| crystal | symmetry | case | functional | remark | result |
|---|---|---|---|---|---|
| Ti2W4CN5 | P3m1 | - | LAK | doubtful: it includes the strain energy of another functional's geometry | formation energy -0.6 eV per atom |
| KAg3ZrSe4 | P-43m | uniaxial [110] strain of +1.6%, laterally clamped | AM05 | - | energy relative to the unstrained cell 0.833 meV/atom; uniaxial stress, positive in tension 0.618 GPa |
| Hf2TiS5Se | Cm | - | RS-DDH | - | theoretical smallest direct gap 1.115 eV |
| Mo2RuIr5Al4 | I4/mmm | [100] axis strained uniaxially by -1.6% | DFT-r2SCAN | - | volume 14 Å³ per atom |
| Y2ScRh3Ni3In3 | Imm2 | +1% equibiaxial strain in (010), other strain components zero | HSE12s | - | density of states within about 0.4 eV of the Fermi level 0.451 states/eV per atom; energy relative to the unstrained cell 3.203 meV/atom; mean in-plane stress, positive in tension 2.889 GPa |
| Li2TaNbO6 | Amm2 | - | TASK | doubtful | electron effective mass 3.38 electron masses |
| SrInAs | P3m1 | - | DFT-PBEsol | - | elastic Debye temperature 219.5 K |
| Te2P2S | R-3m | - | HISS+SOC | - | theoretical smallest direct gap 0.971 eV |
| Li3BaSr2P3 | R32 | - | PET-OMat-S+D3(BJ) (machine-learned potential) | - | shear modulus (Hill average) 28.18 GPa; Young's modulus (Hill average) 69.49 GPa; highest zone-centre vibration of the computed cell 432.0 cm⁻¹; energy of mixing from LiSrP and LiBaP in the P-6m2 structure 6.987 meV/atom; Poisson's ratio (Hill average) 0.233; longitudinal speed of sound in a polycrystal 4.814 km/s |
| In3Al2As3P2 | R3m | - | DFT-r2SCAN | - | formation energy -0.5 eV per atom |
| Hf4Te3Se | I4mm | - | rev-vdW-DF2 | doubtful: it includes the strain energy of another functional's geometry | energy of mixing from HfTe and HfSe in the P4/nmm structure 14.93 meV/atom |
| CaMgC3 | Pmn2_1 | - | PET-OMat-S (machine-learned potential) | - | shear modulus (Hill average) 29.55 GPa; Young's modulus (Hill average) 77.32 GPa; highest zone-centre vibration of the computed cell 1772 cm⁻¹; Poisson's ratio (Hill average) 0.308; longitudinal speed of sound in a polycrystal 6.883 km/s; transverse speed of sound in a polycrystal 3.624 km/s |